Simulation summary

## HF-induced Hf–N bond rupture in the oxidized hafnium nitride surface model Hf(OH)3-NHHf(OH)3 under aqueous conditions, extra explicit waters: 3, etchant: 1 M, path: new group binds to the metal first
r2SCAN-D4/SMD//B3LYP-D4 results
remark: this method missed its lab check; includes the metal's uptake of water; the metal may hold too few waters; forms with a further bridge, which can be much lower, were left out
G(intermediate) − G(separated reactants) at 25 °C (bond intact, new non-aqua ligand on the metal): -207.2 kJ/mol

## ZB GaAs, As_Ga–Zn_Ga, most stable configuration of each charge state
HSE06 results
ε(+1/0) − E_VBM at ΔV/V = -1.5% (hydrostatic): 0.750 eV
ε(+1/0) − E_VBM at ΔV/V = +1.5% (hydrostatic): 0.714 eV
charge transition level ε(+1/0) relative to the VBM at -2% biaxial strain in the (001) plane, most favorable defect orientation: 0.672 eV
charge transition level ε(+1/0) relative to the VBM at +2% biaxial strain in the (001) plane, most favorable defect orientation: 0.563 eV
thermodynamic transition level (+1/0) relative to the valence band maximum, uniaxial stress along [110] giving -1% strain, energetically preferred orientation: 0.670 eV
thermodynamic transition level (+1/0) relative to the valence band maximum, uniaxial stress along [110] giving +1% strain, energetically preferred orientation: 0.679 eV

## the reaction acac* + CH3OH* → Hacac* + CH3O* on Ir(100), Hacac: acetylacetone (enol), acac: acetylacetonate
RPBE//rev-vdW-DF2 results
remark: not checked against measurements
energy of reaction with all species adsorbed separately: -0.10 eV

## near-interface W_Ga in an a-Al2O3/a-InGaZnO4 stack, at a depth of 0.6 Å in amorphous InGaZnO4 from interface 2, 5-fold coordinated by O
HSE06 results
remark: one site in one model; one charge is only metastable; the glass itself may hold the carrier; not converged with the cell's size; an unsure charge correction
Fermi level above the amorphous InGaZnO4 VBM at which charge states +3 and +2 have equal formation energy: 2.99 eV
energy from the +3/+2 transition level up to the amorphous InGaZnO4 CBM: -0.36 eV
Fermi level above the amorphous Al2O3 VBM at which charge states +3 and +2 have equal formation energy: 2.86 eV
energy from the +3/+2 transition level up to the amorphous Al2O3 CBM: 2.58 eV
Fermi level above the amorphous InGaZnO4 VBM at which charge states +2 and 0 have equal formation energy: 3.30 eV
energy from the +2/0 transition level up to the amorphous InGaZnO4 CBM: -0.67 eV

## amorphous Ga-Zn oxide (Ga:Zn = 1:2), Zn atom (with a share of the trapped electrons; neighbours O at 1.95, 2.00 and 2.07 Å; nearest metal Ga at 2.41 Å; 4.01 Å from the defect) at interstitial H (charge -1; as a hydroxyl; nearest metals Zn at 2.2 Å, Zn at 2.4 Å, Zn at 2.4 Å, Zn at 2.5 Å and Zn at 2.6 Å)
HSE06 ΔSCF on r2SCAN geometries results
remark: not checked against measurements; a learned potential made the glass; metals trap two of the electrons, and in HSE06 such forms are almost never as stable as charge +1; includes a lasting rearrangement of the glass; without the cell's charged background, about 0.2 eV higher per unit of positive charge
ΔBE(Zn 2p) relative to the Zn mean in the defect-free film: -0.43 eV

## amorphous In-Ga-Zn oxide (In:Ga:Zn = 1:3:6), O atom (bonded to 2 Ga and 1 Zn; to 2 Ga and 2 Zn without the defect; 1.92 Å from the defect) at an O vacancy (charge +2; the missing O was bonded to 1 Ga and 3 Zn; nearest metals Ga at 2.0 Å, Zn at 2.1 Å, Zn at 2.7 Å, Zn at 2.8 Å and Ga at 3.4 Å)
r2SCAN results
remark: such values missed their lab check; a learned potential made the glass
electric quadrupole coupling constant C_Q of the O-17 nucleus: 5.91 MHz
asymmetry parameter of the nuclear quadrupole interaction: 0.81

## rutile SnO2 (P4_2/mnm, no. 136), Hg_Sn, net spin moment: 1 μB for charge +1, 2 μB for charge 0
HSE06 results
remark: such energies were too low in their lab check
vertical transition energy for radiative electron capture, initial charge state +1: 1.34 eV
E_abs for hole photoemission to the valence band from q = +1 (vertical): 1.52 eV

## monoclinic HfO2 (P21/c), Zr on Hf's site next to a vacancy of O, charge -1, spin 1/2, on the O site with 4 Hf at a mean 2.20 Å, about C1 symmetry, nucleus: Hf with 6 O at 2.02 to 2.28 Å, 3.28 Å from the atom with the most spin
DD-PBE0 on HSE06 geometries results
local spin population from Voronoi analysis: 0.064 electrons

## sapphire (Al2O3), C_Al–Zr_Al, charge +2, atom: O with 1 C at 1.30 Å and 1 Al at 2.01 Å, 1.3 Å from the defect
r2SCAN results
O Bader charge q (ground state): -1.37 e
change in O Bader charge relative to the perfect crystal: 0.30 e

## clean NiAl(110) surface, ordered monolayer of the sulfonic acid C8H18O3S (R-SO3H → RSO3* + ½ H2, R = octyl), grafting density 3.46 molecules/nm², 2 per simulation cell
rev-vdW-DF2 results
remark: not checked against measurements
per-molecule reaction energy ΔE_r (from the uncoated surface and gaseous reactant, ΔE_r < 0 favorable): -2.43 eV
energy change per unit area on reaction of the gas with the uncoated surface (negative if energy is released): -8.4 eV/nm²
substrate work function before coating: 4.91 eV

## antipolar orthorhombic (Pbca) ZrO2 with Al on 6.25% of the cation sites, Si on 3.12% of the cation sites and compensating vacancies on 1.56% of the O sites, stress-free, one quasi-random Zr29Al2SiO63 cell
PBEsol results
remark: not checked against measurements
smallest of the three pseudocubic lattice parameters: 5.019 Å
pseudocubic lattice parameter b_pc, with a_pc ≤ b_pc ≤ c_pc: 5.057 Å
longest edge of the pseudocubic cell: 5.188 Å

## Ru(0001), with a quarter layer of O in hcp hollows (2×2), band of the symmetric N-C stretch of CH3 bonded to N (4 modes per cell) at the reacting site after the step Ti(NMe2)4 → Ti(NMe2)3* + NMe2*, 1.0 nm² cell
PBEsol results
remark: such values missed their lab check in r2SCAN+rVV10; the product may have lower forms
intensity-weighted harmonic frequency ΣI_iω_i/ΣI_i: 959 cm^-1

## β-Ga2O3 (C2/m, no. 12), Be_Ga–F_O, charge +1, at a 4-fold site of Ga and a 3-fold site of O, C1 symmetry, local vibrational mode: the only one, mainly a stretch of O-Be
r2SCAN results
remark: may lie within the host's longitudinal optical band
mode kinetic energy fraction on the defect Be: 0.58
mode kinetic energy fraction on O at 1.58 Å from the defect's Be: 0.22
mode kinetic energy fraction on O at 1.64 Å from the defect's Be: 0.03

## monoclinic ZrO2 (P2_1/c, no. 14), Nb_Zr–Y_Zr, charge +1, spin 1/2, about C1 symmetry, nucleus: Zr with 7 O at 2.07 to 2.19 Å, 2.19 Å from the atom with the most spin
HSE06 results
remark: the isotropic part is numerically unsure by about 3 MHz; the isotropic part lacks core polarization
isotropic component of the ⁹¹Zr hyperfine tensor: 10.3 MHz

## clean β-Si3N4(10-10) surface, C atom (in C6H6N; bonded to H and 2 C; one of 4 alike) of reacted aniline (split into C6H6N (on Si) and H (on N)), surface coverage 0.76 nm⁻²
PBEsol ΔSCF on r2SCAN+rVV10 geometries results
remark: its lab check passed, but had no case like this; other products may be lower; less sure, as electrons probably drifted into a level that the hole pulls down
binding energy E_b of the carbon 1s level with respect to the vacuum level of the surface without adsorbates (calibrated to one measured line): 290.97 eV

## bare buckled-dimer Ge(100)-p(2×2) surface, band of the Mo-O stretch of O bonded to Ge and Mo (one mode per cell) at the reacting site after the step MoO2Cl* → MoO2* + Cl* (earlier: MoO2Cl2 dissociates at its bond to Cl), cell area 1.3 nm²
PBEsol results
remark: the product may have lower forms
ν̃_harm: 650 cm^-1

## NiF2 (110) surface, reaction Ni* + 2 F* + 2 H(Me2amd)(g) → Ni vacancy + Ni(Me2amd)2(g) + 2 HF(g) (Me2amd = N,N'-dimethylacetamidinate) at a top Ni atom (originally bonded to 5 F), 1.20 nm² surface cell
ωB97M-V//r2SCAN+rVV10 results
remark: r2SCAN+rVV10 missed its lab check on which materials etch
overall energy of reaction per atom etched: 5.06 eV

## α-cristobalite SiO2(101) surface with 4.9 single silanol groups/nm², reaction O-InMe2* + N2O → O-InMe(OMe)* + N2 (oxidant's insertion; following O-H* + InMe3 → O-InMe2* + CH4; the grafted In is bonded to one O and one OH of the surface), 1.63 nm² supercell
HSE06-D3(BJ)//r2SCAN+rVV10 results
calculated band gap of the thin slab before the reaction step (surface states included): 5.89 eV
vacuum-aligned highest occupied eigenvalue of the initial slab: -7.14 eV
pre-reaction slab LUMO (vs. vacuum): -1.25 eV
calculated band gap of the thin slab at the transition state (surface states included): 3.13 eV
calculated thin-slab E_g including surface states after reaction and desorption of any gaseous byproduct: 5.98 eV
slab HOMO energy vs. vacuum after reaction (any gas-phase product removed): -7.32 eV

## a-Al2O3/a-In3GaZn2O8 stack, O atom (bonded to 1 H at 0.97 Å, 1 Al at 2.08 Å, 1 Zn at 2.08 Å and 1 Ga at 2.12 Å; bonded to the added H; 0.6 Å into the amorphous In3GaZn2O8 from the interface) at Ti on In's site with added H (charge +2; 1.9 Å into the amorphous In3GaZn2O8 from the interface) in a stack
PBEsol ΔSCF on HSE06 geometries results
remark: atoms' shifts narrowly missed their lab check; one small model of the interface
O 1s chemical shift from the average binding energy in the bulk-like region of the amorphous In3GaZn2O8 in the absence of the defect: 2.27 eV
initial-state O 1s CLS vs. the mean line of the defect-free a-In3GaZn2O8 interior: 1.18 eV
final-state contribution to the O 1s core-level shift relative to the mean line inside defect-free amorphous In3GaZn2O8: 1.09 eV

## interstitial H near the interface of SiO2 on the polar faces of 4H-SiC (model 3), 1.7 Å into the 4H-SiC from interface 1, the Si face, (0001), of 4H-SiC against SiO2, bonded to 1 C at charge +1, bonded to 3 Si at charge -1
HISS results
remark: one site in one model; the same calculation in HSE06 missed its lab check
+1/-1 trap level above the valence band edge of 4H-SiC: 2.33 eV

## gas-phase dissociative ionization e⁻ + SbH2(NHtBu) → SbH2 + NHtBu⁺ (rearranged) + 2 e⁻
ωB97M-V//ωB97X-D3(BJ) results
remark: not checked against measurements
E_th (thermochemical, 0 K): 7.23 eV

## vacuum-separated ZrO2 (101) slab containing 6 cation planes and constructed from the tetragonal structure (space group P42/nmc), indexed to lattice parameters 3.6, 3.6 and 5.2 Å, clean slab, each 45 Å² surface cell containing 1 O vacancy and 1 Zn on second-cation-layer Zr sites
r2SCAN on r2SCAN+rVV10 geometries results
remark: the same calculation in r2SCAN+rVV10 missed its lab check; the doped film is only metastable with the dopants in the middle; includes a rearrangement of a face with the dopants in the middle
energy of segregation from the centre of the film (negative if favourable): -1.078 eV per Zn

## zinc-blende GeSi (F-43m), Ir on Si's site, ordered model, charge +1, no free-carrier scattering
PBEsol (partly with r2SCAN force constants) + T-matrix and Boltzmann transport results
remark: the same calculation in r2SCAN missed its lab check on dopants that give free carriers; from a small supercell, whose images affect the defect strongly; the real, disordered material conducts heat much less well
defect concentration for a 10% reduction in lattice thermal conductivity at 300 K: 8.1e+17 per cm³
defect concentration for a 50% reduction in lattice thermal conductivity at 300 K: 3.1e+19 per cm³

## near-interface Ga_Si in an a-SiO2/a-InGaZnO4 stack, at a depth of 0.1 Å in amorphous SiO2 from interface 1, 4-fold coordinated by O
HISS results
remark: one site in one model; shallow levels aren't counted
equilibrium charge state for E_F = E_VBM of a-InGaZnO4: 1 e
stable charge state at the CBM of amorphous InGaZnO4: -1 e

## 4H-SiC(0001), with one OH on each top Si atom, ordered monolayer of the aminosilane C15H33NSi (O-H* + R-SiMe2(NMe2) → O-SiMe2R* + HNMe2, R = undec-10-enyl), 3.05 molecules per nm², 1 per cell
optB88-vdW on rev-vdW-DF2 geometries results
remark: this kind of calculation missed its lab check; on the hexagonally stacked one of this polytype's two terraces; such changes were mostly too negative; the uncoated slab has two close forms, which differ in work function; the reference surface relaxed to a lower form
work function change upon coating (vacuum level shift, no band bending): 0.01 eV

## a-Ga-Zn-O (cation ratio Ga:Zn = 5:1), O atom (bonded to 3 Ga; 2.84 Å from the defect) at an O vacancy (charge +2; the missing O was bonded to 2 Ga and 1 Zn; nearest metals Ga at 2.1 Å, Ga at 2.5 Å, Zn at 2.6 Å, Ga at 2.9 Å and Ga at 3.3 Å)
LAK on r2SCAN geometries results
remark: such values missed their lab check; a learned potential made the glass; includes a lasting rearrangement of the glass
electric quadrupole coupling constant C_Q of the O-17 nucleus: 5.85 MHz

## a-In-Ga-O (cation ratio In:Ga = 2:1), In atom (bonded to 6 O at 2.11 to 2.29 Å), pristine structure from quench run 6
HSE06 on r2SCAN geometries results
remark: such values missed their lab check, which had only other elements; a learned potential made the glass
¹¹⁵In quadrupole coupling C_Q (eQV_zz/h): -217 MHz

## Si2N2O, N knock-on, sinoite phase, lattice parameters c < b < a, knock-on atom bound to 3 Si, supercell of 200 atoms at 0 K, launched with 15.7 eV roughly 3° off the stretching direction of one of its bonds, 60° from head-on toward a bonded neighbour, 14° from the c axis, N atom 2.5 Å ahead and 1.1 Å off the launch line, single run
r2SCAN molecular dynamics results
time of maximum potential energy: 41.1 fs
distance of the primary knock-on atom (PKA) from its initial position when the potential energy is highest: 2.35 Å
minimum N–N distance reached in the cell: 1.51 Å
N–O distance of closest approach in the simulation cell: 2.47 Å
N–Si distance of closest approach in the simulation cell: 1.51 Å
minimum O–O distance reached in the cell: 2.77 Å

## HfS2 (P-3m1) with 11.1% V substitution for Hf (1.7×10²¹ cm⁻³), layered bulk, neutral dopants in a periodic supercell, undoped r2SCAN+rVV10 lattice parameters, without SOC
r2SCAN on r2SCAN+rVV10 geometries results
remark: not checked against measurements
energy shift of the bottom of the conduction band on doping, with the cores of the host atoms lined up: 0.033 eV
retained spectral weight at the conduction band minimum (CBM): 60 %
V share of the CB edge: 32 %
exchange splitting of the conduction band minimum (minority minus majority spin): -0.370 eV

## (111) face of silicon with F at a coverage of 2.6 nm⁻² substituting for Cl in an original termination of one Cl per outermost atom, recoil ejection of F from the surface, momentum imparted along the outward normal to F lying 0.45 Å below the uppermost atom and held to the surface by 1 F-Si bond, 1.15 nm² surface cell at 0 K
r2SCAN molecular dynamics results
remark: this method missed its lab check on differences between elements' cohesive energies
threshold energy for recoil ejection: 6.61 eV
threshold recoil energy / frozen-atom removal energy: 1.15

## amorphous In-Ga oxide (In:Ga = 1:5), Ga atom (bonded to 5 O; to 4 O without the defect; 3.76 Å from the defect) at an O vacancy (charge +2; the missing O was bonded to 1 In and 2 Ga; nearest metals Ga at 2.5 Å, In at 2.7 Å, In at 3.4 Å, Ga at 3.6 Å and Ga at 3.7 Å)
r2SCAN results
remark: such values missed their lab check; a learned potential made the glass; includes a lasting rearrangement of the glass
nuclear quadrupole coupling constant C_Q of ⁷¹Ga: 17.3 MHz
asymmetry parameter of the nuclear quadrupole interaction: 0.49

## gas-phase dissociative ionization e⁻ + La(NEtMe)2(OH) → La(NEtMe)2⁺ (rearranged) + OH + 2 e⁻
PBE0-D3(BJ)//ωB97X-D3(BJ) results
remark: not checked against measurements
E_th (thermochemical, 0 K): 9.50 eV